Computed values

Within TM, I replacing Te in hexagonal HgZnSTe in P63mc, no. 186 (1-in-8 replacement) (remark: doubtful: it includes the strain energy of another functional's geometry) is found to have a ΔE_sub of 0.2 eV.
Co replacing Ni (site 4 of 4) in monoclinic TiMoNi4Si9 in Cm, no. 8 (1-in-12 replacement) was studied in LDA (remark: doubtful: it includes the strain energy of another functional's geometry), where its ΔE_sub equals -0.6 eV.